DFT results

Formula	Space group	Case	Functional	Result
AlKTe2	No. 84	-3% (001) biaxial strain	DFT-HSE06	average volume per atom 47.1 Å³/atom
Ni3PtCo2	No. 166	-	DFT-r2SCAN	total magnetic moment per atom 1.09 μ_B/atom
TiFe2NiO6	No. 146	-	DFT-r2SCAN	maximum site-projected spin moment 4.029 Bohr magnetons
LaCoGa2	Cmcm	-	PET-OMat-S (machine-learned potential)	average volume per atom 19.8 Å³/atom
UCo4Sn	F-43m	+1.5% uniaxial strain along [111], other dimensions held	DFT-r2SCAN	mean density of states in a window of roughly ±0.2 eV centred on E_F 1.106 states/eV per atom; strain energy 2.866 meV per atom; uniaxial stress (tension positive) 4.318 GPa
V2TaC	No. 63	-	MACE-MPA-0 (machine-learned potential)	Hill shear modulus 80.57 GPa; aggregate Young's modulus Y (VRH) 215.3 GPa; Poisson's ratio (Voigt–Reuss–Hill average) 0.336; v_L (polycrystal) 5.657 km/s; transverse wave speed c_T in a polycrystalline solid 2.809 km/s; Debye temperature from elastic constants 410.1 K
FeAc2NaSe6	No. 225	-	DFT-HSE06	total magnetic moment per atom 0.32 μ_B/atom
Ga3As2Sb	No. 164	-	DFT-PBEsol	formation enthalpy -0.04 eV per atom